Simulation summary

Calculations on NHS2O4Cl2 in P21/c with r2SCAN+rVV10 yield a quadrupole coupling size (H) of 0.205 MHz and a highest NQR line (H) of 0.165 MHz.